First-principles data

strontium copper zinc arsenide (SrCuZnAs$_{2}$) (F222, orthorhombic), F222 ordered phase
functional: r2SCAN meta-GGA
density of states within about 0.4 eV of the Fermi level: 0.357 states/eV per atom
energy relative to the I-4m2 order: 0.496 meV/atom

orthorhombic SrMoO$_{3}$, (001) in-plane biaxial strain of -0.8%
functional: DFT-LDA
density of states within about 0.4 eV of the Fermi level: 0.375 states/eV per atom

manganese oxide (MnO$_{4}$) (P2/m, monoclinic), alternating spin-up and spin-down (100) planes
functional: rev-vdW-DF2+SOC
density of states within about 0.4 eV of the Fermi level: 0.689 states/eV per atom
largest spin moment on one atom: 1.088 μB
largest orbital moment on one atom, in size: 0.019 μB
energy relative to the ferromagnetic start: 36.25 meV per Mn atom

intermetallic Nb$_{3}$Co$_{2}$Rh (Cm, monoclinic), pressurized to 12 GPa
functional: PBEsol+SOC
density of states within about 0.4 eV of the Fermi level: 1.030 states/eV per atom

tantalum vanadium boride (Ta$_{4}$VB$_{6}$) (Cmmm, orthorhombic)
functional: LAK
density of states within about 0.4 eV of the Fermi level: 0.288 states/eV per atom

cadmium mercury oxide (Cd$_{5}$HgO$_{6}$) (C2/m, monoclinic)
functional: DFT (PBEsol)
density of states within about 0.4 eV of the Fermi level: 0.290 states/eV per atom

intermetallic Pt$_{2}$PdFe$_{9}$ (P4/mmm, tetragonal), under uniaxial strain of -1.5% in the [001] direction, other dimensions fixed
functional: r2SCAN meta-GGA
density of states within about 0.4 eV of the Fermi level: 0.845 states/eV per atom
spin polarisation near the Fermi level: -68.36 %
largest spin moment on one atom: 2.962 μB

intermetallic Ni$_{3}$PdPt$_{4}$Pb$_{4}$ (I4mm, tetragonal), (100) in-plane biaxial strain of -3%
functional: r2SCAN meta-GGA
density of states within about 0.4 eV of the Fermi level: 0.678 states/eV per atom
energy relative to the unstrained cell: 12.79 meV/atom
mean in-plane stress, positive in tension: -4.410 GPa

Hf4CoNi3Ge4 (I-42m), -2% biaxial strain in the (001) plane
functional: GAM
density of states within about 0.4 eV of the Fermi level: 0.604 states/eV per atom

PtTeO (P4/mmm)
functional: DFT-LDA
density of states within about 0.4 eV of the Fermi level: 0.563 states/eV per atom

C$_{4}$N$_{5}$Te$_{3}$ (P$\bar{1}$, triclinic), pressurized to 4.5 GPa
functional: optB88-vdW
density of states within about 0.4 eV of the Fermi level: 0.204 states/eV per atom

Fe5PdNi6 (Cmmm), -1.5% uniaxial strain along [100]
functional: DFT (PBEsol)
density of states within about 0.4 eV of the Fermi level: 0.885 states/eV per atom
spin polarisation near the Fermi level: -42.76 %
largest spin moment on one atom: 2.725 μB
energy relative to the unstrained cell: 1.216 meV/atom
uniaxial stress, positive in tension: -2.047 GPa

Au8AgSn2 (C2/m), -1.5% uniaxial strain along [100], other dimensions held
functional: SG4
density of states within about 0.4 eV of the Fermi level: 0.290 states/eV per atom

Ag3ZrSe4 (Pc)
functional: optB88-vdW
density of states within about 0.4 eV of the Fermi level: 0.406 states/eV per atom

Ta4VW (P4mm)
functional: HSE06 hybrid DFT
density of states within about 0.4 eV of the Fermi level: 0.976 states/eV per atom

zirconium iridium bismuth antimonide (Zr$_{6}$IrBiSb) (P$\bar{6}$2m, hexagonal)
functional: DFT (PBEsol)
density of states within about 0.4 eV of the Fermi level: 0.809 states/eV per atom
energy relative to the P-6 order: 0.757 meV/atom

Ta2CrGe3C6 (P3m1), on the lattice of Ta2TiGe3C6
functional: SCAN
density of states within about 0.4 eV of the Fermi level: 0.252 states/eV per atom
spin polarisation near the Fermi level: 1.51 %
largest spin moment on one atom: 2.480 μB

calcium magnesium tungsten oxide (CaMgW$_{4}$O$_{10}$) (Amm2, orthorhombic), in the CaMgV$_{4}$O$_{10}$ lattice
functional: vdW-DF-cx
density of states within about 0.4 eV of the Fermi level: 0.281 states/eV per atom

intermetallic Sc$_{6}$Pd$_{2}$Ga$_{3}$Sn (I4mm, tetragonal)
functional: DFT (PBEsol)
density of states within about 0.4 eV of the Fermi level: 0.723 states/eV per atom

Pt3O8 (R-3), -1% biaxial strain in the (0001) plane
functional: revTPSS
density of states within about 0.4 eV of the Fermi level: 0.613 states/eV per atom

Sn$_{8}$GeC$_{7}$ (P$\bar{4}$, tetragonal)
functional: DFT (PBEsol)
density of states within about 0.4 eV of the Fermi level: 0.355 states/eV per atom

iron nickel germanide (Fe$_{2}$Ni$_{3}$Ge) (P$\bar{3}$m1, trigonal), pressurized to 1.5 GPa
functional: DFT (PBEsol)
density of states within about 0.4 eV of the Fermi level: 0.852 states/eV per atom
spin polarisation near the Fermi level: -37.70 %
largest spin moment on one atom: 2.651 μB

lutetium selenide (LuSe$_{2}$) (Pmmn, orthorhombic), +1.5% uniaxial strain parallel to [100]
functional: BEEF-vdW
remark: doubtful: the cells may differ in a second way, such as a distortion that only some of them made, so their differences needn't come from the stated change
density of states within about 0.4 eV of the Fermi level: 0.077 states/eV per atom

Fe$_{6}$C$_{3}$N$_{2}$ (R$\bar{3}$m, rhombohedral), pressurized to 2 GPa
functional: DFT (PBEsol)
density of states within about 0.4 eV of the Fermi level: 0.789 states/eV per atom